DFT results

We ran r2SCAN+rVV10 on STeTi (P-3m1) and found that its volume is 24 Å³/atom. When IrLaMg₄ (P3₂21) is calculated with r²SCAN, the volume is 23 Å³/atom. We ran r²SCAN on Cs₈F₄₈H₈Hg₇Ti (Cm) and found that its volume is 16 Å³/atom. When BePtRhZn (F-43m) is calculated with r²SCAN, the volume is 12 Å³/atom.